{"compound": "diamond cubic Si", "space_group": "Fd-3m", "system": "Au on Si's site next to Bi on Si's site, charge +1, spin 3/2, about C3v symmetry", "method": "r²SCAN on HSE06 geometries", "remark": "the ground state is unsure", "combined contribution of all gold atoms to the net spin magnetisation [electrons]": 0.42, "combined contribution of all bismuth atoms to the net spin magnetisation [electrons]": 0.19, "combined contribution of all silicon atoms to the net spin magnetisation [electrons]": 2.38}